Computed values

NaAlGe2O6 in R3 by DFT-r2SCAN => calculated least direct gap 4.19 eV
Be4WO7 in P6_3mc by DFT-r2SCAN => density 5.04 g/cm³, energy above competing phases 30 meV/atom, cohesive energy 6.31 eV/atom
CsSiHSe in P2_1/m by r²SCAN+rVV10 => density 3.67 g/cm³, energy above competing phases 42 meV/atom, cohesive energy 3.36 eV/atom
Ba3MgS3Cl2(010) surface in Pnma by r²SCAN+rVV10 => surface energy 0.6 J/m²
TaMoS4 in Pmma by DFT-r2SCAN => density 5.71 g/cm³, cohesive energy 5.31 eV/atom
NaAlH4 in I41/a by DD-r²SCANH => calculated band gap 7.4 eV
Y2O2(SO4) in C2/c by DFT-r2SCAN => density 4.79 g/cm³, energy above competing phases -56 meV/atom, cohesive energy 6.09 eV/atom
HgCd2F6 in Immm by DD-r²SCANH with spin-orbit coupling => excess of the least direct gap over the band gap by DD-r2SCANH 0.02 eV